First-principles data

PBEsol predicts that PbVO₂H (space group #123) has an enthalpy of formation of -1.22 eV/atom.

r²SCAN gives SrCa₃Ti₄O₁₂ (space group #38) an enthalpy of formation of -3.48 eV/atom.

PBEsol gives Hf₂ZrSiC₄ (space group #156) (P3m1 atomic arrangement with 10% mixed pairs) an enthalpy of formation of -0.16 eV/atom.

r2SCAN+rVV10 gives Ta₃WSe₈ (space group #166) an enthalpy of formation of -0.75 eV/atom.

r2SCAN+rVV10 predicts that ZnSnO₃ (space group #155) has an enthalpy of formation of -1.79 eV/atom.

PBEsol gives CuCdZn₂O₄ (space group #156) (remark: doubtful) an enthalpy of formation of -1.05 eV/atom.

PBEsol gives Ba₂Tl₂O₅ (space group #46) an enthalpy of formation of -1.69 eV/atom.

PBEsol predicts that Sn₃Cd₃Se₅Te (space group #156) has an enthalpy of formation of -0.42 eV/atom.

r²SCAN predicts that a 2D sheet of Na₃Ga₃Se₄Te₂ has an enthalpy of formation of -0.69 eV/atom.

r2SCAN+rVV10 predicts that SnSe₂ (space group #205) has an enthalpy of formation of -0.22 eV/atom. In experiments on SnSe2 (P-3m1), the formation enthalpy is -125 kJ/mol, or -0.432 eV/atom (298 K).

PBEsol predicts that CsMg₂Be₂As₃ (space group #47) has an enthalpy of formation of -0.36 eV/atom.

HSE06 gives C5FeSe5 (space group C2/c) (remark: doubtful: it includes the strain energy of another functional's geometry) an enthalpy of formation of 1.15 eV/atom.

r²SCAN predicts that Ag4IrPtNi2Al8 (space group Fmm2) has an enthalpy of formation of -0.42 eV/atom.

MACE-MPA-0 (machine-learned potential) gives Ta₃Nb₃In₂ (space group #107) an enthalpy of formation of 0.02 eV/atom.

PBEsol predicts that Mg₆TiS₈ (space group #225) has an enthalpy of formation of -1.45 eV/atom.

r²SCAN predicts that Pd₄Cd₅ (space group #12) has an enthalpy of formation of -0.35 eV/atom.

PBEsol predicts that FeCo₈ (space group #139) has an enthalpy of formation of 0.02 eV/atom.

BLYP predicts that MoAu₃Te₄ (space group #215) (remark: doubtful: it includes the strain energy of another functional's geometry) has an enthalpy of formation of 0.24 eV/atom.

r²SCAN predicts that TiTaFeIr (space group F-43m) has an enthalpy of formation of -0.49 eV/atom.

SevenNet-0 (machine-learned potential) predicts that Ti₂RuCoSb₂ (space group #160) has an enthalpy of formation of -0.57 eV/atom.

HSE06 predicts that ScPdSb₂ (space group #129) has an enthalpy of formation of -0.79 eV/atom.

PBEsol predicts that Cs₂MgI₄ (space group #11) has an enthalpy of formation of -1.53 eV/atom.

MACE-MPA-0+D3(BJ) (machine-learned potential) predicts that Bi2TeO6 (space group Cmce) has an enthalpy of formation of -1.43 eV/atom.

SevenNet-0 (machine-learned potential) predicts that CaPAsO₆ (space group #149) has an enthalpy of formation of -2.06 eV/atom.